Computed values

r2SCAN+SOC gives the point defect F_{O} (next to 1 Ti and 1 W) in TiWO5 (Pmn2_1) (10% F doping) a DOS within ~0.4 eV of E_F of 0.188 states/eV per atom.
DFT (PBE) predicts that the point defect Ta_{Nb} in NbN (Amm2) (-1.2% equibiaxial strain parallel to (10-10), Ta doping level 6.25%) has a length of lattice vector a of 2.846 Å, a b-axis length of 2.924 Å, a cell length c of 5.163 Å, an avg. dopant–NN distance (6 neighbors) of 2.211 Å and a relative change in mean atomic volume of -0.011 %.
DFT (PBEsol) gives the point defect V_{Si} (q = 0) in Ge3Si (P-4m2) (supercell of 32 atoms, under germanium-rich conditions) a formation enthalpy of 2.72 eV.
DFT (PBEsol) predicts that Pd5CdAs (P4/mmm) has a DOS within ~0.4 eV of E_F of 0.377 states/eV per atom.
RPBE predicts that a two-dimensional (2D) nanosheet of Zr2TeSe3 has a work function of 4.92 eV.
PBE0 predicts that HfZrO4 (I-4m2) has a calculated bandgap energy of 6.46 eV.
MACE-MPA-0 (machine-learned potential) gives the point defect V_{Si} (q = 0) in Ge3Si3N8 (P-6) (28-atom cell, μ_i = μ_i(pure element)) a formation enthalpy of 11.43 eV.
r2SCAN+rVV10 gives F substituting for H in δ-TiH2 (Fm-3m) (1 in 16) (remark: doubtful: it includes the strain energy of another functional's geometry) a substitution energy E_sub of -2.42 eV.
SevenNet-l3i5 (machine-learned potential) predicts that the point defect V_{Cu} (q = 0) in BaCuP (P6_3/mmc) (24-atom cell, μ_i = μ_i(pure element)) has a formation enthalpy of 0.44 eV.
DFT (PBE) gives a (100)-oriented LiLaBi2 surface (P4/nmm) (thickness t = 9.1 Å) a calculated bandgap energy of 0.00 eV.
BLYP predicts that NaLiTaNbO6 (C2) has a cell volume per atom of 13.8 Å³/atom.
SevenNet-l3i5+D3(BJ) (machine-learned potential) gives RbAlHf2S4O2 (Cmmm) a B_0 of 92 GPa.
DFT (PBE) predicts that a (010)-oriented orthorhombic CV2 surface (thickness t = 8.6 Å) has a calculated bandgap energy of 0.00 eV. When bulk VC0.5 (alloy, orthorhombic, Pbcn) is measured, the band gap is 0 eV (a metal, no gap).
DFT (PBEsol) predicts that a (11-20)-oriented Cd4SSeTe2 surface (R3m) (thickness t = 8.8 Å) has a surface formation energy of 0.25 J m⁻².
DFT (PBEsol) gives a (010)-oriented HfPtSi surface (Pnma) (thickness t = 3.9 Å) a work function of 4.49 eV.
DFT (PBEsol) gives the point defect P_{C} (next to 4 Si) in SnSi3C2Ge2 (Pmm2) (1 out of 8) a DOS within ~0.4 eV of E_F of 0.283 states/eV per atom.
DFT (PBEsol) gives Sc2TaNbO8 (P1) an average distance d_avg from Nb to the 7 nearest atoms of 2.060 Å.
DFT (PBEsol) predicts that a slab model of the (111) surface of NbZn3 (about 9 Å thick, with iridium in place of the outermost zinc) has a DOS within ~0.2 eV of E_F of 0.728 states/eV per atom.
DFT (PBE) predicts that Zr3WRu2Si3 (Amm2) has a heat of formation of -0.83 eV/atom.
DFT (PBEsol) predicts that Bi substituting for Ti (site 3 of 3) in TiSiC2 (P3m1) (1 in 9) has a calculated largest gap near E_F of 0.836 eV and a calculated energy gap between occupied and unoccupied states of 0.000 eV.
DFT (r2SCAN) predicts that zinc-blende AlSb has a length of lattice vector a of 6.183 Å. As measured, it has a = 6.136 Å (zincblende, 298 K).
HSE06@PBE gives a (0001)-oriented hexagonal Na3Sb surface (thickness t = 4.8 Å) an ionization potential (IP) of 3.10 eV. Experimentally, Na3Sb (P63/mmc) has an ionisation energy of 3.1 eV (film, effective photoemission threshold of photocathode).
DFT (PBEsol) predicts that Co3Al4 (C2/m) has a cell volume per atom of 13.8 Å³/atom.
DFT (PBE) gives the point defect Al_{Be} in BeZnSeTe (P3m1) (1 out of 9) a length of lattice vector a of 4.051 Å, a cell length c of 6.656 Å, an avg. dopant–NN distance (4 neighbors) of 2.600 Å and a relative change in mean atomic volume of 2.417 %.